Calculated properties

Task: estimate the GGA-PBEsol result for Zr substituting for Nb in NbAu2 (I4/mmm) (1 in 9).
Answer: substitutional energy -0.99 eV

Task: estimate the TM result for Sn substituting for As (next to 1 Cs, 3 K and 7 Rb) in CsRb3K2As2 (P3m1) (1 in 8) (remark: doubtful: it includes the strain energy of another functional's geometry).
Answer: substitutional energy 1.40 eV

Task: estimate the HSE06 result for W substituting for Al in rhombohedral LaAlO3 (R-3c) (1 in 8) (remark: doubtful: it includes the strain energy of another functional's geometry).
Answer: substitutional energy 5.93 eV

Q: What does GGA-PBEsol give for Pt substituting for Rh in ScRh2Si2 (I4/mmm) (1 in 10)?
A: The substitutional energy is 0.16 eV.